Q: What does LDA give for YTh (space group P4/mmm) (remark: doubtful: it includes the strain energy of another functional's geometry)?
A: The energy of mixing from Th and Y in the Fm-3m structure is 31.27 meV/atom.